{"compound": "entrance-channel complex of the gas-phase Pt(NH2)F5 + NH3 → Pt(NH2)2F4 + HF protolysis", "system": "on the triplet surface", "method": "ωB97X-D3(BJ)", "r(Pt–F) of the scissile bond [angstrom]": 1.96, "Pt-F MBO (bond broken on reaction)": 0.59, "r(H–N) of the scissile bond [angstrom]": 1.03, "H-N MBO (bond broken on reaction)": 0.92, "Pt-N internuclear distance for the bond formed in going from reactants to products [angstrom]": 3.09, "Mayer bond order of the new Pt–N bond made by the reaction": 0.03}